Calculated properties

SnGd$_{6}$Sb [Fm$\bar{3}$m]; r2SCAN; crystallographic density D$_{x}$ 8.46 g cm⁻³; energy relative to competing phases 60 meV atom⁻¹; cohesive energy per atom 4.33 eV per atom; density of states at the Fermi energy 0.85 per eV per atom
Ca$_{2}$BN$_{5}$ [R$\bar{3}$m]; r2SCAN; crystallographic density D$_{x}$ 2.17 g cm⁻³; energy relative to competing phases 34 meV atom⁻¹; cohesive energy per atom 5.14 eV per atom